Computed values

HSE12 predicts that Li<sub>10</sub>ZnAgCu<sub>2</sub> [C2] has a volume per atom of 16.1 Å^3/atom. DFT (PBEsol) predicts that a neutral interstitial Cu atom (Cu<sub>i</sub>) in MnSn<sub>4</sub>Te<sub>5</sub> [I4] (calculated in a cell of 30 atoms) (remark: not the ground state; doubtful: the moment doesn't fit the electron count, so bands are partly filled on this k-mesh) has a net spin magnetization integrated over the cell of 14.78 Bohr magnetons and a highest spin moment of any atom of 4.310 Bohr magnetons.